We ran r2SCAN+rVV10 on triclinic GeV2S7 [P1] and found that its largest atomic moment is 1.33 μB, its magnetisation is 0.00 T and its lead of parallel spins over the best other order is -5 meV per magnetic atom.
We ran r2SCAN on rhombohedral Co4RhPt3 [R-3m] and found that its largest atomic moment is 2.14 μB, its magnetisation is 1.04 T, its size of the spin polarisation at Fermi level is 56 % and its lead of parallel spins over the best other order is 110 meV per magnetic atom.
We ran r2SCAN on hexagonal CaMn3Pt2 [P6/mmm] and found that its largest atomic moment is 3.97 μB, its magnetisation is 0.00 T, its size of the spin polarisation at Fermi level is 0.00 % and its lead of parallel spins over the best other order is -137 meV per magnetic atom.
We ran r2SCAN on half-Heusler NbCoSb and found that its largest atomic moment is 0.62 μB, its magnetisation is 0.22 T, its size of the spin polarisation at Fermi level is 92 % and its lead of parallel spins over the best other order is 21 meV per magnetic atom.
We ran PBEsol on cubic Nb12Mn3Fe [Fm-3] and found that its largest atomic moment is 1.13 μB, its magnetisation is 0.00 T and its size of the spin polarisation at Fermi level is 2 %.
When orthorhombic FeO3 [I222] is calculated with r2SCAN+U, the largest atomic moment is 3.82 μB, the magnetisation is 0.00 T and the lead of parallel spins over the best other order is -302 meV per magnetic atom.
When tetragonal Mn2Co2Al3 [I4/mmm] is calculated with r2SCAN, the largest atomic moment is 3.14 μB, the magnetisation is 0.00 T, the size of the spin polarisation at Fermi level is 0.00 % and the lead of parallel spins over the best other order is -40.8 meV per magnetic atom.
When triclinic CeScCdH7 [P1] is calculated with r2SCAN+rVV10 (remark: the magnetic order is undecided), the largest atomic moment is 0.84 μB, the magnetisation is 0.11 T, the size of the spin polarisation at Fermi level is 90 % and the lead of parallel spins over the best other order is 0.0 meV per magnetic atom.
When cubic ZrCoPdIn [F-43m] is calculated with r2SCAN, the largest atomic moment is 1.76 μB, the magnetisation is 0.00 T, the size of the spin polarisation at Fermi level is 0.00 % and the lead of parallel spins over the best other order is -29 meV per magnetic atom.
When tetragonal LiTi9Co2C9 [P4/mmm] is calculated with r2SCAN (remark: the magnetic order is undecided), the largest atomic moment is 1.78 μB, the magnetisation is 0.00 T, the size of the spin polarisation at Fermi level is 0.00 % and the lead of parallel spins over the best other order is -4 meV per magnetic atom.
When GdInO2 [P4/nmm] is calculated with r2SCAN (remark: the magnetic order is undecided), the largest atomic moment is 6.83 μB, the magnetisation is 0.00 T, the size of the spin polarisation at Fermi level is 0.00 % and the lead of parallel spins over the best other order is -4 meV per magnetic atom.
We ran r2SCAN on hexagonal Co2BeZn [P-6m2] (remark: the magnetic order is undecided) and found that its largest atomic moment is 1.76 μB, its magnetisation is 0.00 T, its size of the spin polarisation at Fermi level is 0.00 % and its lead of parallel spins over the best other order is -1 meV per magnetic atom.
When triclinic Fe2Ti8O19 [P-1] is calculated with r2SCAN+U, the largest atomic moment is 3.87 μB, the magnetisation is 0.00 T and the lead of parallel spins over the best other order is -105 meV per magnetic atom.
When cubic Mg2MoO4 [Fd-3m] is calculated with r2SCAN, the largest atomic moment is 0.99 μB, the magnetisation is 0.00 T and the lead of parallel spins over the best other order is -2 meV per magnetic atom.
We ran r2SCAN on orthorhombic PdNbO4 [Imm2] (remark: the magnetic order is undecided) and found that its largest atomic moment is 0.37 μB, its magnetisation is 0.13 T, its size of the spin polarisation at Fermi level is 95 % and its lead of parallel spins over the best other order is 2 meV per magnetic atom.
When monoclinic Ru2VO7 [P2_1/c] is calculated with r2SCAN+rVV10, the largest atomic moment is 1.11 μB, the magnetisation is 0.00 T and the lead of parallel spins over the best other order is -85 meV per magnetic atom.